Computed values

According to r²SCAN+rVV10 with independent particles and HSE06's gap, where absorption reaches 1 per μm, Na2O2 in P-62m (remark: by direct transitions alone, 0.49 eV above the indirect gap) has a threshold energy hν for an absorption coefficient of 1 per micron of 4.48 eV. According to r²SCAN+rVV10 with independent particles and HSE06's gap, where absorption reaches 1 per μm, Cs2BaO2 in Pbcn (remark: 1.00 eV above the gap) has a threshold energy hν for an absorption coefficient of 1 per micron of 3.84 eV. At the an independent-particle absorption spectrum (r²SCAN, shifted to HSE06's gap) level, Au2Se in Pn-3m shows a threshold energy hν for an absorption coefficient of 1 per micron of 3.61 eV, an ε_∞ (IPA) of 6.36, an Abbe number V_d of 11.7, a spread in the absorption edge across light polarizations of 0.00 eV and a calculated optical absorption edge minus bandgap of 0.80 eV. According to r²SCAN+rVV10 with independent particles and HSE06's gap, where absorption reaches 1 per μm, HgIn2Se2 in P-3m1 has a threshold energy hν for an absorption coefficient of 1 per micron of 1.12 eV. According to r²SCAN+rVV10 with independent particles and r²SCAN+rVV10's gap, where absorption reaches 1 per μm, Rb2AgAs in Cmcm has a threshold energy hν for an absorption coefficient of 1 per micron of 1.82 eV. According to r²SCAN with independent particles and HSE06's gap, where absorption reaches 1 per μm, alpha-gallia (remark: by direct transitions alone, 0.25 eV above the indirect gap) has a threshold energy hν for an absorption coefficient of 1 per micron of 4.88 eV. At the r²SCAN with independent particles and HSE06's gap, where absorption reaches 1 per μm level, Ba8Ti3SiS16 in Cm (remark: by direct transitions alone, 0.12 eV above the indirect gap) shows a threshold energy hν for an absorption coefficient of 1 per micron of 3.60 eV. According to r²SCAN+rVV10 with independent particles and HSE06's gap, where absorption reaches 1 per μm, Ba2HfS4 in I4/mmm (remark: by direct transitions alone, 0.28 eV above the indirect gap) has a threshold energy hν for an absorption coefficient of 1 per micron of 1.91 eV. At the r²SCAN+rVV10 with independent particles and HSE06's gap, where absorption reaches 1 per μm level, Na2ZnS2 in Ibam shows a threshold energy hν for an absorption coefficient of 1 per micron of 3.68 eV. According to an independent-particle absorption spectrum (r²SCAN, shifted to HSE06's gap), rock-salt germanium monotelluride has a threshold energy hν for an absorption coefficient of 1 per micron of 0.50 eV, an ε_∞ (IPA) of 65.72, a spread in the absorption edge across light polarizations of 0.00 eV and a calculated optical absorption edge minus bandgap of 0.00 eV. In experiments on GeTe (R3m), the electronic permittivity is 35 (2e+20 carriers per cm³, p-type). According to r²SCAN+rVV10 with independent particles and HSE06's gap, where absorption reaches 1 per μm, BaBeS2 in I-4m2 has a threshold energy hν for an absorption coefficient of 1 per micron of 2.32 eV. According to r²SCAN+rVV10 with independent particles and HSE06's gap, where absorption reaches 1 per μm, Sr3SnCl8 in I4/mmm (remark: by direct transitions alone, 0.40 eV above the indirect gap) has a threshold energy hν for an absorption coefficient of 1 per micron of 5.06 eV. According to an independent-particle absorption spectrum (r²SCAN+D4, shifted to HSE06's gap), Nb2O2Br3Cl in P1 (remark: by direct transitions alone, 0.29 eV above the indirect gap) has a threshold energy hν for an absorption coefficient of 1 per micron of 2.10 eV. According to an independent-particle absorption spectrum (r²SCAN, shifted to HSE06's gap), gamma-GaSe in R3m has a threshold energy hν for an absorption coefficient of 1 per micron of 2.25 eV, an ε_∞ (IPA) of 6.79, a spread in the absorption edge across light polarizations of 1.12 eV and a calculated optical absorption edge minus bandgap of 0.27 eV. Measurements on GaSe (phase not stated) find an electronic permittivity of 6.55. At the r²SCAN with independent particles and G0W0's gap, where absorption reaches 1 per μm level, HfZrO2Se2 in R3 (gap: G0W0, wavelength: 589, thickness: 500) (remark: by direct transitions alone, 0.46 eV above the indirect gap) shows a threshold energy hν for an absorption coefficient of 1 per micron of 3.85 eV. At the r²SCAN with independent particles and HSE06's gap, where absorption reaches 1 per μm level, Hg3Ge3Si5O17 in P1 (remark: by direct transitions alone, 0.65 eV above the indirect gap) shows a threshold energy hν for an absorption coefficient of 1 per micron of 2.77 eV. At the r²SCAN+rVV10 with independent particles and HSE06's gap, where absorption reaches 1 per μm level, zinc indium telluride in I-4 shows a threshold energy hν for an absorption coefficient of 1 per micron of 1.79 eV. At the r²SCAN+rVV10 with independent particles and r²SCAN+rVV10's gap, where absorption reaches 1 per μm level, AsSeI in P21/c (remark: by direct transitions alone, 0.11 eV above the indirect gap) shows a threshold energy hν for an absorption coefficient of 1 per micron of 1.69 eV. According to r²SCAN+rVV10 with independent particles and HSE06's gap, where absorption reaches 1 per μm, 2H-LiNbSe2 (remark: by direct transitions alone, 0.69 eV above the indirect gap) has a threshold energy hν for an absorption coefficient of 1 per micron of 1.71 eV. According to r²SCAN+rVV10 with independent particles and r²SCAN+rVV10's gap, where absorption reaches 1 per μm, Rb2AuF in I4/mcm has a threshold energy hν for an absorption coefficient of 1 per micron of 1.52 eV. At the r²SCAN with independent particles and HSE06's gap, where absorption reaches 1 per μm level, Hg6TaTe4F9 in R3 shows a threshold energy hν for an absorption coefficient of 1 per micron of 3.80 eV. According to r²SCAN with independent particles and G0W0's gap, where absorption reaches 1 per μm, MgTi2Rh2Sn2 in I-42d (gap: G0W0, wavelength: 589, thickness: 30) (remark: by direct transitions alone, 0.27 eV above the indirect gap) has a threshold energy hν for an absorption coefficient of 1 per micron of 1.28 eV. At the r²SCAN+rVV10 with independent particles and HSE06's gap, where absorption reaches 1 per μm level, BaSr2GeBr2 in P-3m1 (remark: by direct transitions alone, 0.16 eV above the indirect gap) shows a threshold energy hν for an absorption coefficient of 1 per micron of 1.02 eV. According to an independent-particle absorption spectrum (r²SCAN, shifted to HSE06's gap), CsK2Sb in Fm-3m has a threshold energy hν for an absorption coefficient of 1 per micron of 1.65 eV, an ε_∞ (IPA) of 6.58, a spread in the absorption edge across light polarizations of 0.00 eV and a calculated optical absorption edge minus bandgap of 0.04 eV.